1. tetragonal SrTiO3(100) (I4/mcm, tetragonal), film thickness 10.9 Å: SevenNet-l3i5 (machine-learned potential) surface energy 0.9 J/m²